DFT results

1. Fe5Co3Ni2 (Cmmm), -1% biaxial strain in the (001) plane: DFT (PBEsol) distance from cobalt to the furthest atom in its first coordination sphere 2.514 Å, (001) out-of-plane strain 1.556 %